Simulation summary

1. VCu4Sb (P4/mmm): DFT (r2SCAN) formation energy 0.03 eV per atom
2. Hf₂N₂Po (P2₁/m): r²SCAN+rVV10 formation energy -1.57 eV per atom
3. Ta₃Si (P4₂/n): DFT (r2SCAN) formation energy -0.48 eV per atom [experiment: formation enthalpy -154 kJ/mol, or -0.399 eV/atom (298 K)]
4. InTaS2 (R-3m): DFT (r2SCAN) formation energy -0.90 eV per atom
5. rock-salt tungsten carbide: DFT (r2SCAN) formation energy 0.32 eV per atom [experiment: WC (P-6m2): formation enthalpy -40.2 kJ/mol (298 K)]
6. RuCaP (P4/nmm): r²SCAN+rVV10 formation energy -0.92 eV per atom
7. Li₂CsF₃ (Cmc2₁): DFT (r2SCAN) formation energy -3.04 eV per atom
8. PbSe3 (I4/mcm): r²SCAN+rVV10 formation energy -0.21 eV per atom
9. TlCsO (C2/m): r²SCAN+rVV10 formation energy -1.13 eV per atom
10. AlGaCu₂Mg₂ (Ama2): DFT (r2SCAN) formation energy -0.23 eV per atom
11. PdMgDy (P-62m): DFT (r2SCAN) formation energy -0.70 eV per atom
12. calcite CaCO3 (R-3c): r²SCAN+rVV10 formation energy -2.47 eV per atom [experiment: formation enthalpy -1206.9 kJ/mol (calcite, 298 K)]
13. OsY₂ (I4/mcm): DFT-PBE formation energy -0.21 eV per atom
14. Pt₅Hf (P-62m): DFT (r2SCAN) formation energy -0.71 eV per atom
15. PtTbP (P-6m2): DFT-PBEsol formation energy -1.41 eV per atom
16. Au₂Sb (P-3m1): DFT (r2SCAN) formation energy 0.02 eV per atom
17. Mn7Al10Pb2 (P4/nmm): DFT (r2SCAN) formation energy -0.23 eV per atom
18. Ga₃Hf₅Si (P6₃/mcm): DFT (r2SCAN) formation energy -0.57 eV per atom
19. NaClO3 (P213): DFT (r2SCAN) formation energy -0.73 eV per atom [experiment: formation enthalpy -365.8 kJ/mol, or -0.7583 eV/atom (298 K)]
20. Ni₅Sc (P6/mmm): DFT (r2SCAN) formation energy -0.26 eV per atom
21. NbAcBa₂O₆ (R-3): DFT (r2SCAN) formation energy -3.25 eV per atom
22. ullmannite-type PdSbS: r²SCAN+rVV10 formation energy -0.46 eV per atom
23. Sm2Al2O5(OH) (Cm), no spin: DFT (r2SCAN) formation energy -2.95 eV per atom
24. RuCO₃ (R-3c): DFT (r2SCAN) formation energy -1.02 eV per atom
25. Li2PdCl6 (C2/m): vdW-DF-cx formation energy -1.15 eV per atom
26. CaB4O7 (Pmn21): DFT (r2SCAN) formation energy -2.80 eV per atom [experiment: CaB4O7 (P21/c): formation enthalpy -798.8 kcal/mol, or -2.887 eV/atom (single crystal, 298 K)]
27. CuAlSeS (Pmc21): r²SCAN+rVV10 formation energy -0.84 eV per atom
28. BaAlO₄B (Pccn): DFT (r2SCAN) formation energy -3.11 eV per atom
29. MgZr2As3 (Immm): DFT (r2SCAN) formation energy -1.09 eV per atom
30. BaSrPt (F-43m): r²SCAN+rVV10 formation energy -0.64 eV per atom
31. Zr₂BaS₄ (I4/mmm): r²SCAN+rVV10 formation energy -2.04 eV per atom
32. BiAuLu (F-43m): r²SCAN+rVV10 formation energy -0.55 eV per atom